Simulation summary

With LAK on r2SCAN geometries, we obtain for an In atom (bonded to 6 O; 3.59 Å from the defect) at an O vacancy (charge 0; the missing O was bonded to 2 In and 1 Ga; nearest metals Ga at 1.6 Å, In at 1.9 Å, In at 2.6 Å, Ga at 3.1 Å and In at 3.6 Å) in amorphous indium gallium oxide with an atomic In:Ga ratio of 2:1 (remark: such values missed their lab check, which had only other elements; a learned potential made the glass) a quadrupole coupling C_Q of ¹¹⁵In of 276 MHz.
Calculations on an In atom (bonded to 6 O; 3.83 Å from the defect) at an O vacancy (charge 0; the missing O was bonded to 2 In and 2 Zn; nearest metals In at 1.6 Å, Zn at 1.9 Å, In at 2.2 Å, Zn at 2.7 Å and In at 3.8 Å) in amorphous indium zinc oxide with an atomic In:Zn ratio of 5:1 with DFT-r2SCAN (remark: such values missed their lab check, which had only other elements; a learned potential made the glass; it may ionize in a larger cell) yield a quadrupole coupling C_Q of ¹¹⁵In of -179 MHz and a field-gradient asymmetry η of 0.87.
Calculations on an In atom (bonded to 5 O at 2.07 to 2.16 Å) in amorphous indium zinc oxide with an atomic In:Zn ratio of 2:1 (defect-free, melt-quenched sample 4) with HSE06 on r2SCAN geometries (remark: such values missed their lab check, which had only other elements; a learned potential made the glass) yield a quadrupole coupling C_Q of ¹¹⁵In of 200 MHz.